- Si3N4 on the polar faces of GaN, model's only Si atom bonded to five N in the amorphous Si3N4 in a stack: PBEsol on HSE06 geometries (remark: atoms' shifts narrowly missed their lab check; one small model of the interface; the frozen core made Si's shifts 12% too large in test molecules) Si 2p initial-state CLS with respect to the average line position in the a-Si₃N₄ interior 0.43 eV